[DFT-r2SCAN] orthorhombic K2MnAs2 (#72): density = 3.12 g/cm³, energy above competing phases = 119 meV/atom, cohesive energy = 2.67 eV/atom, states at Fermi level = 0.39 per eV per atom
[DFT-r2SCAN] quadruple perovskite YCu3Fe4O12 (#204): density = 5.98 g/cm³, energy above competing phases = 11 meV/atom, cohesive energy = 5.01 eV/atom, states at Fermi level = 0.17 per eV per atom
[DFT-r2SCAN] cubic Fe31Cu (#225): density = 7.93 g/cm³, energy above competing phases = 13 meV/atom, cohesive energy = 4.63 eV/atom, states at Fermi level = 0.70 per eV per atom
[DFT-r2SCAN] NaCuZrSe3 (Pnma): density = 5.11 g/cm³, energy above competing phases = -25 meV/atom, cohesive energy = 4.30 eV/atom
[DFT (LDA)] tetragonal Ta3Ge (#82): density = 15.37 g/cm³, energy above competing phases = 21 meV/atom, states at Fermi level = 0.63 per eV per atom [measured: density = 14.83 g/cm³ (Fe3P type, X-ray density, X-ray powder diffraction)]
[DFT-r2SCAN] chalcopyrite-type zinc tin phosphide: density = 4.52 g/cm³, energy above competing phases = -26 meV/atom, cohesive energy = 3.15 eV/atom [measured: density = 4.53 g/cm³ (chalcopyrite, from lattice constants)]
[DFT-r2SCAN] Zn4V2O9 (P21): density = 4.67 g/cm³, energy above competing phases = 8 meV/atom, cohesive energy = 4.79 eV/atom
[DFT-r2SCAN] triclinic CuSi23O48 (#1): density = 1.45 g/cm³, energy above competing phases = 72 meV/atom, cohesive energy = 6.28 eV/atom